Simulation summary

According to r2SCAN on HSE06 geometries, the vacancy–C complex (V<sub>Al</sub>–C<sub>Al</sub>) in α-alumina (charge -1, spin 1/2, about C1 symmetry, nucleus: Al with 6 O at 1.84 to 1.98 Å, 1.87 Å from the atom with the most spin) (remark: the isotropic part lacks core polarization) has a ²⁷Al isotropic hyperfine coupling constant of -18.0 MHz and an axial part b of the aluminum-27 hyperfine interaction (A∥ = A<sub>iso</sub> + 2b) of 1.03 MHz.
According to PBEsol on HSE06 geometries, the vacancy–O complex (V<sub>Al</sub>–O<sub>N</sub>) in aluminum nitride (charge +1, spin 3/2, about Cs symmetry, nucleus: Al with 4 N at 1.87 to 1.88 Å, 1.88 Å from the atom with the most spin, mean of 2 alike, the higher in isotropic coupling's size of 2 such) (remark: a state with opposed spins is lower; the ground state is unsure; the isotropic part lacks core polarization) has a ²⁷Al isotropic hyperfine coupling constant of -8.60 MHz and an axial part b of the aluminum-27 hyperfine interaction (A∥ = A<sub>iso</sub> + 2b) of 0.37 MHz.